Simulation summary

We ran r²SCAN on Ba8Au5 (C2/m) and found that its calculated band gap is 0.00 eV. When RbPu3F10 (Fm-3m) is calculated with r²SCAN, the net magnetic moment is 0.71 μB per atom. When CsFeScTe3 (P21/m) is calculated with r2SCAN+rVV10, the electrons per atom (filled shells, Cs 5p) is 6.0, the band centre from the valence band top (filled shells, Cs 5p) is -9.20 eV, the electrons per atom (filled shells, Fe 3d) is 6.5, the band centre from the valence band top (filled shells, Fe 3d) is -3.53 eV, the electrons per atom (filled shells, Sc 3d) is 1.7 and the band centre from the valence band top (filled shells, Sc 3d) is -2.37 eV. When Y3NiPt2Zn3 (P-62m) is calculated with r²SCAN, the electrons per atom (filled shells, Zn 3d) is 10 and the band centre from the Fermi level (filled shells, Zn 3d) is -7.25 eV.